| formula | space group | functional | remark | net moment [μB per atom] |
|---|---|---|---|---|
| NiAs-type RhBi | #194 | r2SCAN | - | 0.00 |
| Hf2Zr3O10 | C2/m | r2SCAN | - | 0.00 |
| CsInBr2 | #38 | r2SCAN+rVV10 | - | 0.00 |
| KMnCl4 | Aea2 | r2SCAN+U | the magnetic order is undecided | 0.67 |
| U2O4Br3Cl | #12 | r2SCAN+U | - | 0.00 |
| Be2NbN3 | P61 | r2SCAN | - | 0.00 |
| CsKTeI4 | P-1 | r2SCAN | - | 0.00 |
| Li3TlO2 | P-3m1 | r2SCANh | - | 0.00 |